{"compound": "Mo3Pd2N", "space_group": "P4132", "method": "r2SCAN", "distance between the nearest molybdenum and nitrogen atoms [Å]": 2.14, "shortest Pd–Pd bond length [Å]": 2.57}
{"compound": "Tl2MnTe2", "space_group": "Ibam", "method": "r2SCAN+rVV10", "distance between the nearest manganese and tellurium atoms [Å]": 2.73, "distance between the nearest thallium and tellurium atoms [Å]": 3.37}
{"compound": "LaIrSn2", "space_group": "Cmcm", "method": "r2SCAN", "distance between the nearest iridium and tin atoms [Å]": 2.76, "distance between the nearest lanthanum and iridium atoms [Å]": 3.09}
{"compound": "WMnFeAl", "space_group": "F-43m", "method": "r2SCAN", "distance between the nearest manganese and aluminum atoms [Å]": 2.52, "distance between the nearest tungsten and iron atoms [Å]": 2.52, "distance between the nearest tungsten and manganese atoms [Å]": 2.52}
{"compound": "Rb5CuCl6", "space_group": "C2/m", "method": "r2SCAN+rVV10", "distance between the nearest copper and chlorine atoms [Å]": 2.17, "distance between the nearest rubidium and chlorine atoms [Å]": 3.15}
{"compound": "C16H12ClNO2S", "space_group": "Cc", "method": "r2SCAN+rVV10", "distance between the nearest hydrogen and nitrogen atoms [Å]": 1.02, "distance between the nearest carbon and hydrogen atoms [Å]": 1.08, "distance between the nearest carbon and oxygen atoms [Å]": 1.22, "distance between the nearest carbon and nitrogen atoms [Å]": 1.33, "shortest C–C bond length [Å]": 1.37, "distance between the nearest carbon and sulfur atoms [Å]": 1.72}
{"compound": "YRhAg", "space_group": "P63/mmc", "method": "r2SCAN", "shortest Ag–Ag bond length [Å]": 2.81, "distance between the nearest yttrium and rhodium atoms [Å]": 2.81}
{"compound": "CuSO4·3H2O", "space_group": "Cc", "method": "r2SCAN+U+rVV10", "distance between the nearest hydrogen and oxygen atoms [Å]": 0.98, "distance between the nearest sulfur and oxygen atoms [Å]": 1.47, "distance between the nearest copper and oxygen atoms [Å]": 1.95}
{"compound": "BaInIO6", "space_group": "P312", "method": "r2SCAN", "distance between the nearest iodine and oxygen atoms [Å]": 1.89, "distance between the nearest indium and oxygen atoms [Å]": 2.17, "distance between the nearest barium and oxygen atoms [Å]": 2.70}
{"compound": "ordered Mg2NiGa0.5Al0.5", "space_group": "P-6m2", "method": "r2SCAN", "distance between the nearest nickel and aluminum atoms [Å]": 2.44, "distance between the nearest nickel and gallium atoms [Å]": 2.44, "distance between the nearest magnesium and nickel atoms [Å]": 2.82}
{"compound": "Pa3UO8", "space_group": "R-3m", "method": "r2SCAN", "distance between the nearest protactinium and oxygen atoms [Å]": 2.27, "distance between the nearest uranium and oxygen atoms [Å]": 2.40}
{"compound": "AcFeTeO6", "space_group": "P-31c", "method": "r2SCAN+U", "distance between the nearest tellurium and oxygen atoms [Å]": 1.93, "distance between the nearest iron and oxygen atoms [Å]": 2.03, "distance between the nearest actinium and oxygen atoms [Å]": 2.54}
{"compound": "BiMg2SbO6", "space_group": "R3", "method": "r2SCAN", "distance between the nearest antimony and oxygen atoms [Å]": 1.99, "distance between the nearest magnesium and oxygen atoms [Å]": 2.03, "distance between the nearest bismuth and oxygen atoms [Å]": 2.26}
{"compound": "Cs3Ho2TmSe6", "space_group": "C2/m", "method": "r2SCAN+rVV10", "distance between the nearest thulium and selenium atoms [Å]": 2.84, "distance between the nearest holmium and selenium atoms [Å]": 2.86, "distance between the nearest cesium and selenium atoms [Å]": 3.55}
{"compound": "Y2MoSiO8", "space_group": "I-4", "method": "r2SCAN", "distance between the nearest silicon and oxygen atoms [Å]": 1.66, "distance between the nearest molybdenum and oxygen atoms [Å]": 1.78, "distance between the nearest yttrium and oxygen atoms [Å]": 2.30}
{"compound": "Ca2ScHfP4", "space_group": "P2/m", "method": "r2SCAN", "distance between the nearest hafnium and phosphorus atoms [Å]": 2.64, "distance between the nearest scandium and phosphorus atoms [Å]": 2.67, "distance between the nearest calcium and phosphorus atoms [Å]": 2.87}